Calculated properties

Within r²SCAN, an oxygen-for-chlorine substitution (site 1 of 2) in Bi2STeCl2 (No. 156) (site fraction 1/8) (remark: doubtful: the moment doesn't fit the electron count, so bands are partly filled on this k-mesh) is found to have a net spin moment of the cell of 0.778 μB and a largest spin moment on one atom of 0.305 μB.
Within r2SCAN+rVV10, the (110) facet of Ni3Cu (No. 123) (t_film = 3.5 Å) is found to have a net moment of 0.54 μB/atom.
Within r²SCAN, ZrSnGeSiO8 (No. 1) (remark: doubtful: it includes the strain energy of another functional's geometry) is found to have an energy of formation of -2.41 eV/atom.
Within HSE06, the (11-20) surface of CaAuP (P63/mmc) (8.5 Å film) is found to have an ionization energy of 4.44 eV.
Within PET-OMAD-S (machine-learned potential), neutral interstitial calcium in CaLa5Au6 (No. 12) (24-atom cell, chemical potentials of the pure elements) is found to have a defect formation energy of 1.89 eV.
The (100) facet of CaMgSb2 (No. 59) (t_film = 6.5 Å) was studied in r²SCAN, where its mean distance to the nearest neighbour equals 2.969 Å, its distance between the film's outermost nuclei equals 4.727 Å and its shortest distance between two atoms equals 2.700 Å.
Within r²SCAN, a silicon-for-aluminum substitution in YAlGeO5 (No. 55) (site fraction 1/4) is found to have a computed widest gap near the Fermi level of 3.870 eV and a computed gap between filled and empty levels of 0.000 eV.
A neutral Sc vacancy in Sc4RuIr3 (I4/mmm) (32-atom cell, from the pure elements) was studied in PBEsol (remark: doubtful), where its defect formation energy equals 5.14 eV.
FrRbK2Br3Cl (Pm) was studied in MS1, where its energy of formation equals -1.94 eV/atom.
A niobium-for-indium substitution in zinc-blende InN (site fraction 1/16) was studied in PBEsol, where its substitution energy equals -1.56 eV.
Within optPBE-vdW, the (010) facet of ordered Cd0.2Zn0.8S0.4Te0.6 (No. 8) (t_film = 4.2 Å) is found to have an ionization energy of 5.79 eV.
Within r2SCAN+SOC, a tin-for-gallium substitution (12-fold site) in IrGa2 (No. 189) (site fraction 1/18) is found to have a substitution energy of 1.07 eV.